Re2 cluster adsorbed on monolayer MoTe₂, energetically best mounded or standing shape by r2SCAN+rVV10 → shortest Re-Re distance within the cluster 2.16 Å, shortest distance to a surface Te atom 2.60 Å, net Bader charge on the cluster 0.11 e, net Hirshfeld spin moment on the cluster 2.1 μB, adhesion energy against the free cluster frozen in this shape (positive if bound) 2.71 eV